Computed values

At the GGA-PBEsol level, SrAu<sub>5</sub>Al<sub>2</sub>As (space group R3m) shows a formation energy of -0.49 eV atom⁻¹.
At the r2SCAN+U level, FeTi(BO<sub>3</sub>)<sub>2</sub> (space group R-3) shows a formation energy of -2.57 eV atom⁻¹.